{"formula": "CoSe2", "sg": "Pa-3", "case": "on the lattice of CoTe2", "xc": "DFT-PBEsol", "average nearest-neighbor distance [angstrom]": 2.562, "mean distance between the selenium site and the 3 closest atoms [angstrom]": 2.580}
{"formula": "tetragonal MoTa2C3", "sg": "I4/mmm", "case": "[100] axis strained by -3%, remaining dimensions unchanged", "xc": "DFT-PBE", "average nearest-neighbor distance [angstrom]": 2.175, "shortest center-to-vertex distance in the Mo coordination polyhedron [angstrom]": 2.187, "largest Mo–ligand distance in the first coordination shell [angstrom]": 2.254}
{"formula": "TiTa4S10", "case": "sheet", "xc": "DFT-PBE", "average nearest-neighbor distance [angstrom]": 2.461, "out-of-plane distance between the outermost atoms [angstrom]": 3.166, "a-axis lattice constant [angstrom]": 3.342, "lattice parameter b [angstrom]": 28.92, "mean distance between the titanium site and the 6 closest atoms [angstrom]": 2.457}
{"formula": "Mo2WS6", "case": "sheet, +1.2% in-plane biaxial strain", "xc": "DFT-PBE", "average nearest-neighbor distance [angstrom]": 2.422, "out-of-plane distance between the outermost atoms [angstrom]": 3.105, "shortest center-to-vertex distance in the S coordination polyhedron [angstrom]": 2.421, "largest S–ligand distance in the first coordination shell [angstrom]": 2.424}
{"formula": "trigonal SnAl2ZnO6", "sg": "P-3m1", "case": "(0001) biaxial strain, ε∥ = +2%, ε⊥ = 0", "xc": "PBE+D3(BJ)", "average nearest-neighbor distance [angstrom]": 1.914, "shortest center-to-vertex distance in the Zn coordination polyhedron [angstrom]": 2.143, "largest Zn–ligand distance in the first coordination shell [angstrom]": 2.143}
{"formula": "2H-InAs", "xc": "DFT-PBE", "average nearest-neighbor distance [angstrom]": 2.671, "a-axis lattice constant [angstrom]": 4.356, "cell parameter along the c axis [angstrom]": 7.158, "mean distance between the indium site and the 4 closest atoms [angstrom]": 2.673, "experiment": "a = 4.274 Å (wurtzite)"}
{"formula": "ReTe2", "case": "sheet", "xc": "DFT-PBEsol", "average nearest-neighbor distance [angstrom]": 2.687, "out-of-plane distance between the outermost atoms [angstrom]": 3.307, "a-axis lattice constant [angstrom]": 3.667, "mean distance between the rhenium site and the 6 closest atoms [angstrom]": 2.687}
{"formula": "cubic NbZrBaKO6", "sg": "F-43m", "case": "at the lattice parameters of KBaTiNbO6", "xc": "DFT (r2SCAN)", "average nearest-neighbor distance [angstrom]": 2.136, "mean distance between the zirconium site and the 6 closest atoms [angstrom]": 2.045}
{"formula": "rutile FeF2", "sg": "P42/mnm", "case": "at the lattice parameters of ZnF2", "xc": "DFT-PBE", "average nearest-neighbor distance [angstrom]": 2.009, "mean distance between the iron site and the 6 closest atoms [angstrom]": 2.072}
{"formula": "orthorhombic GeSe", "sg": "Pnma", "case": "at the lattice parameters of GeS", "xc": "rev-vdW-DF2", "remark": "doubtful", "average nearest-neighbor distance [angstrom]": 2.533}
{"formula": "wurtzite AlAs", "sg": "P63mc", "case": "at the lattice parameters of GaAs", "xc": "DFT-PBE", "average nearest-neighbor distance [angstrom]": 2.485, "mean distance between the aluminum site and the 4 closest atoms [angstrom]": 2.488}
{"formula": "rhombohedral PbHgO3", "sg": "R32", "case": "at the lattice parameters of HgGeO3", "xc": "DFT (r2SCAN)", "average nearest-neighbor distance [angstrom]": 2.077, "mean distance between the lead site and the 6 closest atoms [angstrom]": 2.110}